Calculated properties

* LiNa2ClBr2 (P3m1, no. 156), (0001) biaxial strain, ε∥ = -3%, ε⊥ = 0: PBE energy difference ΔE with respect to the unstrained lattice 7.858 meV/atom, mean in-plane normal stress in the tension-positive convention -1.828 GPa